Calculated properties

crystal, space group, functional, net magnetization [Bohr magnetons per atom]
cubic Zr-V-Cr-In compound ZrVCrIn, "F-43m, cubic", r²SCAN+rVV10, 0.0